DFT results

Compound & Space group & Theory & Remark & Total energy with respect to the NiAs structure type [meV atom⁻¹] \\
\hline
NbS & P-6m2 & RPA@r2SCAN & doubtful: it includes the strain energy of another functional's geometry & 33.21 \\